Calculated properties

Task: estimate the HISS result for W4Mo5 in P-3m1, trigonal.
Answer: average volume per atom 15.5 A^3/atom

Q: What does PET-OMat-S+D3(BJ) (machine-learned potential) give for ThBaRb2S4 in P2/m, monoclinic (remark: without LO-TO splitting)?
A: The highest Γ-point phonon frequency is 276 cm⁻¹.

Q: What does DFT-LDA give for TlYSTe in R3m, rhombohedral?
A: The bulk modulus B is 43 GPa.

Task: estimate the PET-OMat-S (machine-learned potential) result for MgCu2GeTe4 in I-42m (at 8 GPa) (remark: without LO-TO splitting).
Answer: highest Γ-point phonon frequency 308 cm⁻¹

Task: estimate the r2SCAN meta-GGA result for ordered Cd0.75Hg0.25Te in R3m, rhombohedral (at 1 GPa).
Answer: average volume per atom 34.5 A^3/atom

Q: What does r2SCAN meta-GGA give for Cu2OSe in Cc?
A: The average volume per atom is 14.9 A^3/atom.

Q: What does r2SCAN meta-GGA give for AlScIn2N4 in R-3m (remark: doubtful: two programs disagree under PBEsol)?
A: The electron effective mass m* is 0.56 m₀.

Q: What does rev-vdW-DF2 give for AlPSiS in P3m1, trigonal?
A: The electron effective mass m* is 0.50 m₀.